First-principles data

We ran PBEsol on r2SCAN+rVV10 geometries on an antipolar Pbca Hf0.5Zr0.5O2 (201) slab in vacuum (8 cation layers) (indexed using lattice parameters 10.0, 5.2 and 5.1 Å, alternating planes of hafnium and zirconium, uptake of 3 H2O per 75 Å² cell on each face) (remark: not checked against measurements; sensitive to the arrangement of H) and found that its magnitude of the difference between its faces' vacuum levels is 0.35 eV.
We ran RPBE on r2SCAN geometries on Sb_Ru in a-Ru72B28 (sample mean, one value per site) (remark: not checked against measurements; a learned potential made the glass) and found that its substitution energy (against bulk Sb and bulk Ru) is 0.75 eV.
When a neutral Al atom on Ga's site in clean (110) face of GaSb (surface cell area 1.58 nm²) is calculated with rev-vdW-DF2//r2SCAN+rVV10 (remark: r2SCAN+rVV10 missed its lab check), the segregation energy from the sixth atomic layer to the top atomic layer (negative if favourable) is 0.17 eV, the segregation energy from the sixth atomic layer to the second atomic layer (negative if favourable) is -0.01 eV, the segregation energy from the sixth atomic layer to the third atomic layer (negative if favourable) is 0.01 eV and the segregation energy from the sixth atomic layer to the fourth atomic layer (negative if favourable) is 0.00 eV.
We ran PBEsol on HSE06 geometries on the (B_Si–Na_i) defect complex in α-quartz SiO2 [#154] (charge -1, spin 1/2, about C1 symmetry, nucleus: Na with 6 O at 2.14 to 2.49 Å, part of the defect, 3.02 Å from the atom with the most spin) (remark: this charge is never the stable one; the isotropic part lacks core polarization) and found that its isotropic ²³Na hyperfine coupling a is 9.99 MHz and its axial ²³Na hyperfine coupling b (A∥ = a + 2b) is 0.50 MHz.
When the Ar_i defect in CoAl [#221] (most favorable site, Ar coordination: 2 Co + 4 Al, reference state: Ar(g)) is calculated with r2SCAN meta-GGA (remark: not checked against measurements; run without spin, though r2SCAN would give the crystal moments; the small cell strains the interstitial, raising its energy), the solution energy (without zero-point energy) is 14.11 eV and the solution energy (with zero-point energy) is 14.18 eV.
We ran r2SCAN meta-GGA on Fe on Al's site in luzonite Ga3AlAs4 [P-43m] (an ordered alloy) and found that its distance from the Fe atom to its nearest neighbour, As (charge 0) is 2.42 Å, its displacement of the Fe atom from the lattice site (charge 0) is 0.00 Å, its distance from the Fe atom to its nearest neighbour, As (charge -1) is 2.42 Å and its displacement of the Fe atom from the lattice site (charge -1) is 0.00 Å.
When the (Be_C–N_C) defect complex in C [#227] (charge 0, spin 1/2, about Cs symmetry, nucleus: Be with 1 N at 1.62 Å and 3 C at 1.64 to 1.77 Å, part of the defect, 1.77 Å from the atom with the most spin) is calculated with HSE06 hybrid DFT, the isotropic ⁹Be hyperfine coupling a is 3.41 MHz, the axial ⁹Be hyperfine coupling b (A∥ = a + 2b) is -3.95 MHz, the quadrupole coupling eQVzz/h of ⁹Be is -1.49 MHz, the field-gradient asymmetry η is 0.87, the net spin on the atom (in its Voronoi cell) is 0.117 electrons and the net s spin on the atom (in its PAW sphere) is -0.001 electrons.
When the Cl_i defect in CoSi [#198] (lowest-energy site, Cl coordinated by 2 Co and 2 Si, host Si pushed off lattice sites) is calculated with r2SCAN meta-GGA, the vibrational energy ħω of Cl in the fixed host (lowest of three modes) is 44 meV, the vibrational energy ħω of Cl in the fixed host (middle of three modes) is 53 meV and the vibrational energy ħω of Cl in the fixed host (highest of three modes) is 61 meV.